DFT results

Formula, Symmetry, Case, Functional, Result
CoAuSe2Br4, Fdd2, "gap: HSE06, wavelength: 589, thickness: 500", r²SCAN+rVV10, calculated E_P at the smallest direct gap 0.05 eV
Li4O(SO4), "C2, monoclinic", -, r²SCANh, calculated minimum vertical gap between the valence and conduction bands 5.90 eV; crystallographic density D_x 2.21 g/cm³; E_compound − E_competing phases 88 meV atom⁻¹
Tm3YO6, "R3, rhombohedral", -, DFT (PBE), crystallographic density D_x 8.09 g/cm³; E_compound − E_competing phases 51 meV atom⁻¹
HfGeO4, Cmcm, -, DFT (PBE), magnetization M 0.00 μ_B/atom
CoCdH3, "Pm-3m, cubic", -, "r²SCAN linear response, Monte Carlo", linear-response Néel temperature T_N 943 K
Ag4MgSnTe4, Cm, -, HSEsol, calculated minimum vertical gap between the valence and conduction bands 1.20 eV; crystallographic density D_x 6.86 g/cm³
PaAl3, "R-3m, rhombohedral", -, r2SCAN meta-GGA, average volume per atom 19.5 Å3/atom
Rb2ZrBr6, "Fm-3m, cubic", -, r2SCAN meta-GGA, crystallographic density D_x 3.94 g/cm³; E_compound − E_competing phases -70 meV atom⁻¹; cohesive energy of the solid 3.55 eV per atom